First-principles data

r²SCAN+rVV10 gives Pca2₁ Hf$_{0.5}$Zr$_{0.5}$O$_{2}$ with 3.12% Ba on cation sites, compensated by vacancies on 1.56% of O sites (Zr$_{16}$Hf$_{15}$BaO$_{63}$ SQS (one configuration), (001) film strained biaxially by 0%, collective polarization reversal with role reversal of polar and spacer layers) (remark: this method missed its lab check; real films switch at far lower fields) an E$_{c}$,int from the path's maximum slope, forward direction of 12.2 MV/cm and an intrinsic coercive field for backward switching, from the steepest slope of the energy path of 10.1 MV/cm.